First-principles data

At the r2SCAN+rVV10 level, monoclinic NaTlNpTe<sub>3</sub> (P2<sub>1</sub>/m) shows an average volume per atom of 33.6 Å3/atom.
At the r²SCAN level, Cs5TlF6 (C2/m) shows an average volume per atom of 26.1 Å3/atom.
According to r2SCAN+U, monoclinic CuCr(PO<sub>4</sub>)<sub>2</sub> (P2<sub>1</sub>/m) has an average volume per atom of 10.6 Å3/atom.
According to r²SCAN, tetragonal NaAcW<sub>2</sub>O<sub>8</sub> (I-4) has an average volume per atom of 14.6 Å3/atom.
According to r²SCAN, tetragonal Ta<sub>2</sub>Co<sub>2</sub>In (P4/mbm) has an average volume per atom of 15.3 Å3/atom.
According to r2SCAN+U+rVV10, CsTiBr4 (C2/c) has an average volume per atom of 37.4 Å3/atom.
According to r²SCAN, tetragonal Ba<sub>4</sub>PuO<sub>5</sub> (I4) has an average volume per atom of 20.1 Å3/atom.
According to r²SCAN, tetragonal Ho<sub>2</sub>Fe<sub>3</sub>Si<sub>5</sub> (P4/mnc) has an average volume per atom of 14.4 Å3/atom.